{"formula": "CoHf2V3", "sg": "R-3m, #166", "case": "uniaxial strain ε = -1% along [11-20]", "xc": "AM05", "electronic density of states near the Fermi level (within about 0.2 eV) [states/eV per atom]": 0.837}
{"formula": "ordered Zn0.75Cd0.25Sb2", "sg": "P1, #1", "xc": "HSE06", "E_form [eV per atom]": -0.10}